First-principles data

When Cu₂SiSe₃ [Cc] (-2.4% equibiaxial strain in (010), other strain components zero) is calculated with PBEsol, the harmonic average of the effective mass of holes over crystal directions is 0.195 m0, the ΔE vs. the undeformed cell is 13.52 meV atom⁻¹ and the average of the two in-plane principal stresses (tension taken as positive) is -4.559 GPa.

When RuNi₄Al₅ [P4/mmm] (ε_[001] = +0.75%, uniaxial) is calculated with SevenNet-l3i5 (machine-learned potential), the volume per atom is 12.5 Å³/atom.